Simulation summary

BaI3Li (space group R-3c)
functional: HSE06
theoretical least direct gap: 4.08 eV

radium carbonate (RaCO3) (space group P63mc)
functional: HSE06
volume: 16.6 Å³/atom

CoY2Zn (space group Fm-3m)
functional: PBE
formation energy: -0.23 eV/atom

CuBS3 (space group Cc)
functional: r2SCAN
magnetic moment: 0.00 μB/atom